DFT results

ωB97M-V//ωB97X-D3(BJ) run on the gas-phase dissociative ionization e⁻ + Ga(C5Me5)Me2 → GaMe2⁺ + C5Me5 + 2 e⁻ (remark: not checked against measurements) finished: thermochemical reaction threshold ΔE(0 K) = 8.56 eV
r2SCAN-D4//ωB97X-D3(BJ) run on gas-phase DEA reaction TeOF3 + e⁻ → TeF3⁻ + O (remark: not checked against measurements) finished: thermochemical reaction threshold ΔE(0 K) = 0.32 eV
r2SCAN-D4//ωB97X-D3(BJ) run on gas-phase dissociative electron attachment e⁻ + GaMe2(OH) → GaMe2 + OH⁻ (remark: not checked against measurements) finished: thermochemical reaction threshold ΔE(0 K) = 2.92 eV
B2GP-PLYP-D3(BJ)//ωB97X-D3(BJ) run on the gas-phase dissociative ionization e⁻ + ZrOCl2 → ZrOCl⁺ + Cl + 2 e⁻ (remark: not checked against measurements) finished: thermochemical reaction threshold ΔE(0 K) = 12.22 eV
B2GP-PLYP-D3(BJ)//ωB97X-D3(BJ) run on the gas-phase ion-pair formation e⁻ + SnMeI → SnMe⁺ + I⁻ + e⁻ (remark: not checked against measurements) finished: thermochemical reaction threshold ΔE(0 K) = 6.68 eV
B2GP-PLYP-D3(BJ)//ωB97X-D3(BJ) run on electron-induced ion-pair dissociation of gaseous AlCl(AsH3) into AsH3⁺ and AlCl⁻ (remark: not checked against measurements) finished: thermochemical reaction threshold ΔE(0 K) = 9.67 eV
r2SCAN-D4//ωB97X-D3(BJ) run on gas-phase dissociative electron attachment e⁻ + ZrCp2Me2 → ZrCp2Me + CH3⁻ (remark: not checked against measurements) finished: thermochemical reaction threshold ΔE(0 K) = 2.55 eV
B2GP-PLYP-D3(BJ)//ωB97X-D3(BJ) run on gas-phase electron–ReF3 collision process yielding the ReF2⁺ fragment ion, a neutral F atom and 2 free electrons (remark: not checked against measurements) finished: thermochemical reaction threshold ΔE(0 K) = 13.83 eV